First-principles data

With DFT (PBEsol), we obtain for Bi substituting for S (BiS) (5-fold site) in BaLaAgS3 (Cmcm) (substituted fraction x = 1/18) a substitution energy of 3.17 eV.
Calculations on a 2D slab of ZrTeS4 (P2/m) (number of layers: 2) with HISS+SOC yield a hole mass (harmonic mean over directions) of 0.175 m_e.
Calculations on Sr2PdAg3Zn4 (P-4m2) with hybrid DFT (HSE06) yield a density of states within about 0.4 eV of the Fermi level of 0.408 states/eV per atom.
Calculations on the (311) surface of ScRh3 (Pm-3m) (4.7 Å film) with r2SCAN+rVV10 yield a density of states within about 0.2 eV of the Fermi level of 1.558 states/eV per atom.
Calculations on a (1 0 0)-oriented ordered In0.6Al0.4P0.4As0.6 surface (Imm2) (6.2 Å slab) with DFT (r2SCAN) yield a calculated smallest direct gap of 1.019 eV.
With DFT (r2SCAN), we obtain for Zr substituting for vanadium (Zr_V) in TaV2Ge6 (C222) (substituted fraction x = 1/8) a density of states within about 0.4 eV of the Fermi level of 0.409 states/eV per atom.
Calculations on Sc substituting for Ca in CaCdPH (P63mc) (1 in 8) with DFT (r2SCAN) yield a lattice constant a of 4.219 Å, a lattice constant c of 9.657 Å, a mean distance from the doped site to its 3 nearest neighbours of 2.204 Å and a change in volume per atom of -2.160 %.
Calculations on a neutral O interstitial defect (O_i) in KAgSiF6 (P312) (27 atoms per supercell, pure elements as reference) with hybrid DFT (HSE06) (remark: doubtful: it includes the strain energy of another functional's geometry) yield a formation energy of 3.03 eV.
Calculations on Ge substituting for Si (GeSi) in hexagonal YSi2 (substituted fraction x = 1/16) with N12 yield a density of states within about 0.4 eV of the Fermi level of 0.519 states/eV per atom.
With PET-OMAD-S+D3(BJ) (machine-learned potential), we obtain for a (0 1 0)-oriented MgCdZnTe3 surface (Imm2) (11.2 Å slab) a surface energy of 0.53 J/m².
With rVV10, we obtain for Se substituting for S (SeS) (site 4 of 5) in ordered GaTe0.375S0.625 (P1) (substituted fraction x = 1/10) a substitution energy of 0.27 eV.
With DFT (PBEsol), we obtain for a (1 1 0)-oriented CoCuInBi surface (Pmc2_1) (12.9 Å slab) a density of states within about 0.2 eV of the Fermi level of 0.816 states/eV per atom.
With DFT (PBEsol), we obtain for a (10-10)-oriented Eu2PBr surface (R-3m) (4.9 Å slab) a mean distance to the nearest neighbour of 2.850 Å, a distance between the film's outermost nuclei of 6.345 Å and a shortest distance between two atoms of 2.732 Å.
With hybrid DFT (HSE06), we obtain for the (110) surface of V3CoNi2 (P4/mmm) (8.9 Å film) (remark: doubtful: it includes the strain energy of another functional's geometry) a surface energy of 2.92 J/m².
With GFN1-xTB (tight binding), we obtain for Ge2Si3C2 (Cm) a density of states within about 0.4 eV of the Fermi level of 0.151 states/eV per atom.
Calculations on a (1 0 0)-oriented MgRu2Ge2 surface (I4/mmm) (8.4 Å slab) with MS-B86bl yield a density of states within about 0.2 eV of the Fermi level of 0.508 states/eV per atom.